Calculated properties

DFT-r2SCAN predicts that Sc₂Mn₁₂Si₇ (space group #174) has a ΔE_f of -0.40 eV/atom.
DFT-HSE06 predicts that Ca₂MnN₃ (space group #64) has a calculated minimum direct energy gap of 1.78 eV.